Computed values

r2SCAN+rVV10 predicts that tetragonal HgBeTe2 (101) in I-42d (top layer half a plane of Te, then Hg) has a mean surface energy of 0.55 J/m², a filled surface states above valence top of 0.39 eV and a mean tensile surface stress averaged over directions of 0.0 N/m.

r2SCAN+U gives Ag2NiGaF7 weberite (001) (top layer 4 F, then Ag2Ga2 and, on the other side, top layer F, then 2 F) a mean surface energy of 0.71 J/m², a filled surface states above valence top of 1.19 eV and a mean tensile surface stress averaged over directions of 0.4 N/m.

r2SCAN predicts that the (101) surface of GdPd2Ge2 in I4/mmm (ending in Pd over Ge and, on the other side, ending in Gd over Pd) has a mean surface energy of 1.34 J/m² and a mean tensile surface stress averaged over directions of 0.8 N/m.

r2SCAN predicts that hexagonal LaMgAg (11-21) in P-62m (top layer half a plane of Mg, then half a plane of Ag and La and, on the other side, top layer half a plane of Ag, then half a plane of Mg and 2 Ag) has a mean surface energy of 0.91 J/m² and a mean tensile surface stress averaged over directions of 0.4 N/m.

r2SCAN predicts that tetragonal CuHg2BSe4 (102) in I-4 (top layer Se, then CuHg2BSe and, on the other side, top layer 2 Se, then CuHg2BSe) has a mean surface energy of 0.23 J/m² and a mean tensile surface stress averaged over directions of 0.3 N/m.

r2SCAN gives cubic Co7Ga (110) in Fm-3m (top layer 4 Co, then Co3Ga and, on the other side, top layer Co3Ga, then 4 Co) a mean surface energy of 2.39 J/m² and a mean tensile surface stress averaged over directions of 1.5 N/m.

r2SCAN gives rhombohedral Y2Co7 (0001) in R-3m (top layer Co, then Y and, on the other side, top layer Y, then 3 Co) a mean surface energy of 1.66 J/m² and a mean tensile surface stress averaged over directions of 2.9 N/m.

r2SCAN+U gives tetragonal spinel MnV2O4 (001) in I41/a (top layer half a plane of Mn, then 2 O) a mean surface energy of 1.43 J/m², a filled surface states above valence top of 0.21 eV and a mean tensile surface stress averaged over directions of 1.4 N/m.

r2SCAN+rVV10 predicts that cubic Al4SbAs3 (210) in P-43m (top layer Al, then SbAs and, on the other side, top layer Al, then 2 As) has a mean surface energy of 1.18 J/m² and a mean tensile surface stress averaged over directions of 2.3 N/m.

r2SCAN predicts that cubic GaMo4Te4Se4 (311) in F-43m (top layer Mo, then 2 Se and Mo and, on the other side, top layer TeSe, then Ga) has a mean surface energy of 0.50 J/m² and a mean tensile surface stress averaged over directions of 0.6 N/m.

r2SCAN gives orthorhombic ScFe4Si2 (100) in Pnnm (top layer Sc, then Fe and, on the other side, top layer Fe, then Fe and Si) a mean surface energy of 2.30 J/m² and a mean tensile surface stress averaged over directions of 1.2 N/m.

r2SCAN predicts that tetragonal Y3Ir2 (001) in I4/mcm (top layer YIr, then 4 Y and, on the other side, top layer 4 Y, then 2 Ir) has a mean surface energy of 1.22 J/m² and a mean tensile surface stress averaged over directions of 0.5 N/m.